DFT results

Formula, Case, Method, Remark, Chemical shift of the O K absorption edge onset vs. the same atom with the defect absent [eV], O K-edge XAS centroid shift vs. the same atom in the defect-free structure [eV]
low-density amorphous InGaZnO4 (4.75 g/cm³), "O atom (neighbours Zn at 1.92 Å (which has 4 O), In at 2.09 Å (4 O), In at 2.45 Å (6 O), In at 2.48 Å (5 O); 2.73 Å from the defect) at an O vacancy (charge +2; the missing O was bonded to 2 In and 1 Zn; nearest metals In at 2.2 Å, Zn at 2.3 Å, In at 2.4 Å, Ga at 3.2 Å and In at 3.5 Å)", r²SCAN with a full core hole, such values missed their lab check; a learned potential made the glass; includes a lasting rearrangement of the glass, -1.16, 0.06